Simulation summary

[r2SCAN] HgHfF6 (space group Fm-3m): mean electron mass = 0.73 m_e
[PBEsol] monoclinic LuInF4 (space group C2/c, #15): mean electron mass = 0.53 m_e
[r2SCAN] rhombohedral CaCd2ZnTe4 (space group R3m, #160): mean electron mass = 0.14 m_e
[r2SCAN+rVV10] monoclinic ordered GeI0.75Br1.25 (space group Cm, #8): mean electron mass = 0.36 m_e